At the DFT (PBEsol) level, monoclinic TaWB₂ (tantalum tungsten boride) (C2/m, no. 12) shows a V/N of 10.7 Å^3/atom.

At the DFT (r2SCAN) level, the (111̄) surface of monoclinic TlNbO₄ (thallium niobium oxide) (P2/c, no. 13) shows a surface energy σ of 0.81 J/m².

At the DFT (r2SCAN) level, LiCuAl2S4 (I-4) shows an electron density-of-states effective mass of 0.44 m0, a hole density-of-states effective mass of 15.40 m0, a minimum energy separation to the next conduction band for states near the CBM of 0.32 eV, a lightest principal electron mass of 0.37 m0, an effective electron mass m_n* in the direction of largest mass of 0.68 m0 and an absolute CBM offset between spin channels of 0.00 eV.

According to r2SCAN+rVV10, trigonal Sc₂IrTe₆ (scandium iridium telluride) (P3̄m1, no. 164) has a modulus of elasticity in shear of 12 GPa and a Young's modulus of 32 GPa.

At the hybrid DFT (HSE06) level, monoclinic Al₄Ge₃O₁₂ (C2/c, no. 15) shows a calculated lowest direct bandgap of 5.48 eV.

According to DFT (r2SCAN), cubic KPd₂ intermetallic (Fd3̄m, no. 227) has a V/N of 19.9 Å^3/atom.

At the hybrid DFT (HSE06) level, orthorhombic TiVO₄ (titanium vanadium oxide) (Pmma, no. 51) shows a calculated lowest direct bandgap of 0.60 eV.

According to the study of a defect (r2SCAN, against HSE06's band edges), the H interstitial in cubic Mg₃NF₃ (Pm3̄m, no. 221) has an E_form (mid-gap Fermi level, growth conditions favoring the defect) of 1.57 eV.

At the DFT (r2SCAN) level, Heusler Co₂TiSi (111) shows a surface energy σ of 2.75 J/m².

At the r2SCAN+rVV10 level, monoclinic TlGa₃(BO₃)₄ (P2₁/c, no. 14) shows a vertical energy gap from the conduction band edge to the next band up of 0.99 eV, a smallest separation ΔE_min to the next band for near-edge hole states of 0.00 eV, a smallest principal effective mass of holes of 2.27 m0, a hole effective mass in the heaviest direction of 7.56 m0, an energy separation between the VBM and the opposite-spin valence band edge of 0.00 eV and a splitting between the top two valence bands at the VBM of 0.04 eV.

According to r2SCAN+rVV10, a neutral Cd vacancy defect in tetragonal LiTlCd₂Te₄ (lithium thallium cadmium telluride) (I4̄2m, no. 121) has a change in net magnetic moment per vacancy of 0.00 μB.

At the the study of adsorption in HSE06+D4 (starting from r2SCAN+rVV10's structures) level, wurtzite-derived Mg₂SbN₃ (010) (Cmc2₁, no. 36) shows an adsorption energy of sulfur from HSE06 with the D4 dispersion correction of -0.44 eV.

According to HSEsol, monoclinic Cs₂SiSe₄ (C2/m, no. 12) has an enthalpy of formation of -0.99 eV/atom.

According to r2SCAN+rVV10, Na2Y3AgTe6 (C2/m) has a modulus of elasticity in shear of 20 GPa and a Young's modulus of 52 GPa.

At the hybrid DFT (HSE06) level, KSn2I4Br (P21/c) shows a calculated band-gap energy of 2.80 eV.

At the DFT (r2SCAN) level, orthorhombic Er₃Zn₄Si₄ (erbium zinc silicide) (Fmm2, no. 42) shows a compression modulus of 88 GPa.